First-principles data

interstitial H at the asymmetric 52.2° grain boundary (3 -4 0)/(2 -11 10) (Σ75) in bcc Mo, site ranked 24 of 210 from the most stable by a learned potential, 0.67 solute atoms per nm² | DFT (PBEsol) (remark: not checked against measurements) | energy of segregation from the most favorable bulk Mo site (negative for exothermic segregation) -0.67 eV